First-principles data

optB88-vdW//r²SCAN+rVV10 run on adsorbate-free amorphous HfO₂, reaction Ru(tmm)(CO)3 → Ru(tmm)(CO)2* + CO (Ru(tmm)(CO)3 = tricarbonyl(trimethylenemethane)ruthenium) at a full inhibitor layer of aniline (bound by aniline → C6H6N* + H*; 1.7 per nm²), supercell area of 1.19 nm² (remark: not checked against measurements; one patch of a glass that a learned potential made) finished: reaction energy (from the separated reactants to the adsorbed products) = 0.40 eV, reaction energy (from the separated reactants to the separated products) = 0.51 eV
optB88-vdW//r²SCAN+rVV10 run on non-crystalline SiO₂ with 4.1 surface OH groups per square nanometer, reaction O-H* + Ru(tmm)(CO)3 → O-Ru(CO)3(tmm·H)* (Ru(tmm)(CO)3 = tricarbonyl(trimethylenemethane)ruthenium) at a full inhibitor layer of octylphosphonic acid (bound by OctPO3H2 + OH* → PC8H18O3* + H2O; 4.1 per nm²), less one molecule per cell,, supercell area of 1.45 nm² (remark: not checked against measurements; one patch of a glass that a learned potential made; the reference layer relaxed to a lower form; the slab has a lower form) finished: reaction energy (from the separated reactants to the adsorbed products) = 0.82 eV
r²SCAN+rVV10 run on clean Ru(0001) surface, reaction C4H10N* + H2 → BuNH2 + H* at a full inhibitor layer of butylamine (bound by BuNH2 → C4H10N* + ½ H2; 2.5 per nm²), supercell area of 1.57 nm² (remark: this method missed its lab check on layers' densities and losses) finished: reaction energy (from the separated reactants to the adsorbed products) = -1.20 eV, reaction energy (from the separated reactants to the separated products) = 0.30 eV, desorption energy of the gaseous product = 1.50 eV
optB88-vdW//r²SCAN+rVV10 run on β-Si3N4(0001) with 6.0 Cl and 6.0 NH per nm², reaction MoCl5 → MoCl4(Cl)* + Cl* (in which the surface's Si-Cl bond parts, with what it took from the surface in brackets), 1.50 nm² cell (remark: not checked against measurements) finished: reaction energy (from the separated reactants to the adsorbed products) = -0.47 eV
optB88-vdW//r²SCAN+rVV10 run on TiN(111) terminated by a full O overlayer where the next N plane would sit, with one H per three O, reaction O-H* + CoCp(CO)2 → O-Co(CO)2* + CpH (CoCp(CO)2 = dicarbonyl(cyclopentadienyl)cobalt), supercell area of 0.93 nm² (remark: not checked against measurements) finished: reaction energy (from the separated reactants to the separated products) = 0.83 eV
r²SCAN+rVV10 run on bare Cu(111), reaction C4H11O3Si* + H2O → Si(nBu)(OH)3 + OH* at a full inhibitor layer of butyltrihydroxysilane (bound by Si(nBu)(OH)3 → SiC4H11O3* + ½ H2; 5.4 per nm²), 1.48 nm² cell (remark: this method missed its lab check on layers' densities and losses) finished: reaction energy (from the separated reactants to the adsorbed products) = 0.36 eV, reaction energy (from the separated reactants to the separated products) = 1.57 eV, desorption energy of the gaseous product = 1.21 eV
RPBE//r²SCAN+rVV10 run on disordered RuO₂ adlayer on Ru(0001) with surface OH coverage of 3.8 per nm² (model of native RuOx on Ru), reaction HfCp(OMe)3 → Hf(C5H5)(OMe)2* + OMe* (HfCp(OMe)3 = (cyclopentadienyl)trimethoxohafnium), supercell area of 1.57 nm² (remark: not checked against measurements; its electronic state is in doubt; one patch of a glass that a learned potential made) finished: reaction energy (from the separated reactants to the adsorbed products, with the surface annealed) = 1.74 eV
optB88-vdW//r²SCAN+rVV10 run on bare cubic TaN(100), distorted, reaction SiMe2(NMe2)2 → SiMe2(NMe2)* + NMe2* (SiMe2(NMe2)2 = bis(dimethylamino)dimethylsilane), 1.54 nm² cell (remark: not checked against measurements; a structure isn't fully relaxed; its electronic state is in doubt; the ideal slab's distortion is peculiar to this cell) finished: reaction energy (from the separated reactants to the adsorbed products) = -2.20 eV
r²SCAN+rVV10 run on a-MoO₃ surface (4.1 OH nm⁻²) representing the native oxide of molybdenum, reaction [C2H5O]* + HfCl4 → Cl* + [C2H5O]HfCl3 at a full inhibitor layer of ethanol (bound by EtOH + OH* → C2H5O* + H2O; 3.4 per nm²), supercell area of 1.46 nm² (remark: not checked against measurements; one patch of a glass that a learned potential made) finished: reaction energy (from the separated reactants to the adsorbed products) = -0.96 eV, reaction energy (from the separated reactants to the separated products) = 0.08 eV
optB88-vdW//r²SCAN+rVV10 run on clean W(110) surface, reaction [C6H6N]* + HfCp2Cl2 → Cl* + [C6H6N]Hf(C5H5)2Cl* (HfCp2Cl2 = dichlorobis(cyclopentadienyl)hafnium) at a full inhibitor layer of aniline (bound by aniline → C6H6N* + ½ H2; 2.7 per nm²), supercell area of 1.48 nm² (remark: not checked against measurements) finished: reaction energy (from the separated reactants to the adsorbed products) = -0.94 eV
rev-vdW-DF2//r²SCAN+rVV10 run on clean Mo(110) surface, reaction Si(OH)(OtBu)3 → Si(OH)(OtBu)2* + OtBu* (Si(OH)(OtBu)3 = tris(tert-butoxy)(hydroxy)silane) at a full inhibitor layer of (dimethylamino)trimethylsilane (bound by SiMe3(NMe2) → SiC5H14N* + ½ H2; 2.0 per nm²), supercell area of 1.54 nm² (remark: not checked against measurements; a product has no bond to the surface, and might desorb; other bonds change too; the inhibitors move aside, over an unknown barrier) finished: reaction energy (from the separated reactants to the adsorbed products) = 2.13 eV
optB88-vdW//r²SCAN+rVV10 run on amorphous Al₂O₃ surface with an OH density of 7.2 nm⁻² and chemisorbed O-Co(C₅H₅)* formed when cobaltocene reacts at O-H* and releases CpH, reaction Co(C5H5)* + H2 → CoH(C5H5)* + H* (with that H on an atom that held the fragment), supercell area of 1.11 nm² (remark: not checked against measurements; its electronic state is in doubt; one patch of a glass that a learned potential made; the precursor's own reaction is doubtful; the product is barely a minimum; the reference surface isn't in its lowest form; the slab has a lower form) finished: reaction energy (from the separated reactants to the adsorbed products) = 0.29 eV
r²SCAN+rVV10 run on Si(100)-(2×1), with one NH2 and one H on each dimer, and every NH2 on the same side of the row, reaction N-H* + Hf(MeCp)2Me(OMe) → N-Hf(MeCp)2(OMe)* + CH4 (Hf(MeCp)2Me(OMe) = methoxo(methyl)bis(methylcyclopentadienyl)hafnium), 1.18 nm² cell (remark: not checked against measurements) finished: reaction energy (from the separated reactants to the adsorbed products) = -1.64 eV, reaction energy (from the separated reactants to the separated products) = -1.55 eV, desorption energy of the gaseous product = 0.09 eV